DFT results

Experiment gives Cs2CrO4 (Pnma) a formation enthalpy of -341.45 kcal/mol, or -2.1152 eV/atom (298.15 K, solution calorimetry). DFT-PBE predicts that Cs2CrO4 in P-3m1 has a formation energy from the elements of -2.0 eV/atom.
r²SCAN+rVV10 gives Cs2NiI6 in P-3m1 a volume of 39 Å3/atom.
DFT-PBE predicts that rhombohedral beryllium carbonate in #167 (no spin) has a ρ of 3.12 g cm⁻³ and a cohesion energy of 5.81 eV/atom.
DFT-r2SCAN predicts that NaLaS2 in P63mc has an optical dielectric constant calculated with r2SCAN of 4.72.